Simulation summary

Calculations on a sheet of GeSb2Se4 with DFT (PBE) (remark: doubtful) yield a workfunction of 5.66 eV.
Calculations on a 2D sheet of ReTiS2Se2 with DFT-LDA (remark: doubtful) yield a workfunction of 5.95 eV.